Simulation summary

| crystal | space group | functional | result |
|---|---|---|---|
| Rb2MnBr4 | I4/mmm | r²SCAN+U+rVV10 | largest site-resolved magnetic moment 4.51 μ_B; saturation magnetization 0.00 T; FM stabilisation energy against the most favourable competing order -29 meV per magnetic atom |
| Ag3O4 | Cmmm | r2SCAN meta-GGA | largest site-resolved magnetic moment 0.52 μ_B; saturation magnetization 0.00 T; modulus of the electron spin polarization P(EF) 0.0 %; FM stabilisation energy against the most favourable competing order -20 meV per magnetic atom |